First-principles data

1. InP (R$\bar{3}$m), at 12 GPa: revPBE+D3(BJ) conduction-band effective mass 0.22 m₀ [measured: InP (F-43m) at ambient pressure: electron mass = 0.077 m_e (conductivity)]
2. Al$_{2}$LuYO$_{6}$ (P$\bar{3}$m1): mBJ conduction-band effective mass 0.47 m₀
3. K2HgSiSe4 (I-4): DFT-PBE conduction-band effective mass 0.31 m₀
4. AlInO$_{3}$ (Imma): WC conduction-band effective mass 0.28 m₀